First-principles data

Q: What does r²SCAN with spin–orbit coupling + Boltzmann transport with a constant mean free path give for MgPd5P (space group P4/mmm) (DFT-r2SCAN optimised crystal structure) (remark: not checked against measurements)?
A: The Δρ⊥/ρ0 (orbital, averaged over three axes, Bλ = 100 T·nm) is 1.4 %, the Δρ⊥/ρ0 (orbital, averaged over three axes, Bλ = 1000 T·nm) is 36 %, the longitudinal orbital magnetoresistance Δρ/ρ at Bℓ = 100 T nm, averaged over three axes is 0.46 % and the longitudinal orbital magnetoresistance Δρ/ρ at Bℓ = 1000 T nm, averaged over three axes is 9.7 %.

Task: estimate the LAK + Boltzmann transport with a constant mean free path result for SrAu2 (space group Imma) (r2SCAN structure, axes a < b < c) (remark: not checked against measurements).
Answer: Δρ⊥/ρ0 (orbital, averaged over three axes, Bλ = 100 T·nm) 2.1 %, Δρ⊥/ρ0 (orbital, averaged over three axes, Bλ = 1000 T·nm) 47 %, longitudinal orbital magnetoresistance Δρ/ρ at Bℓ = 100 T nm, averaged over three axes 0.97 % and longitudinal orbital magnetoresistance Δρ/ρ at Bℓ = 1000 T nm, averaged over three axes 15 %

Task: estimate the HSE06 + Boltzmann transport with a constant mean free path result for CaSb2 (calcium diantimonide) (space group P2_1/m) (r2SCAN cell and atomic positions, with c > a > b) (remark: not checked against measurements; without dispersion, so weakly bound layers or chains may lie too far apart).
Answer: Δρ⊥/ρ0 (orbital, averaged over three axes, Bλ = 100 T·nm) 3.3 %, Δρ⊥/ρ0 (orbital, averaged over three axes, Bλ = 1000 T·nm) 97 %, longitudinal orbital magnetoresistance Δρ/ρ at Bℓ = 100 T nm, averaged over three axes 1.2 % and longitudinal orbital magnetoresistance Δρ/ρ at Bℓ = 1000 T nm, averaged over three axes 20 %

Task: estimate the r²SCAN with spin–orbit coupling + Boltzmann transport with a constant mean free path result for Rh4Pb5 (space group Fmmm) (r²SCAN geometry, a < b < c setting) (remark: not checked against measurements).
Answer: Δρ⊥/ρ0 (orbital, averaged over three axes, Bλ = 100 T·nm) 3.4 %, Δρ⊥/ρ0 (orbital, averaged over three axes, Bλ = 1000 T·nm) 74 %, longitudinal orbital magnetoresistance Δρ/ρ at Bℓ = 100 T nm, averaged over three axes 1.5 % and longitudinal orbital magnetoresistance Δρ/ρ at Bℓ = 1000 T nm, averaged over three axes 21 %